With r²SCAN+D3(BJ), we obtain for monoclinic Bi$_6$SeS$_5$Te$_3$ (Cm, #8) a hole mass (harmonic mean over directions) of 0.871 m_e and an energy of mixing from Bi2Se2Te and Bi2S2Te in the R-3m structure of 0.507 meV/atom.

With r2SCAN meta-GGA, we obtain for monoclinic LuLaNa$_6$As$_4$ (C2/m, #12) a hole mass (harmonic mean over directions) of 0.576 m_e.

Calculations on orthorhombic SnGe$_2$Se$_2$Te (Cmc2$_1$, #36) with DFT-LDA yield a hole mass (harmonic mean over directions) of 0.131 m_e.

With DFT (PBEsol), we obtain for orthorhombic Zn$_2$Be$_2$STe$_3$ (Pmm2, #25) a hole mass (harmonic mean over directions) of 0.282 m_e.